- C_O with added H near the a-SiO2/a-InGaZnO4 interface, within non-crystalline InGaZnO4, 1.7 Å from interface no. 1: TASK (remark: one site in one model; a metastable level in HSE06; the passivant doesn't stay bonded at the defect; includes a wider rearrangement of the stack; the same calculation in HSE06 missed its lab check) defect level (+3/+2) above EV of a-InGaZnO4 2.21 eV